First-principles data

We ran r2SCAN meta-GGA on intermetallic PdPtAuCu$_2$ (#8) and found that its shortest bond length from Pt to its first coordination sphere is 2.621 Å and its distance from platinum to the furthest atom in its first coordination sphere is 2.794 Å.